With hybrid DFT (HSE06), we obtain for tin replacing zinc (Sn_Zn) in stannite Cu2ZnGeS4 (1 in 4) (remark: doubtful: it includes the strain energy of another functional's geometry) a substitution energy of 2.39 eV.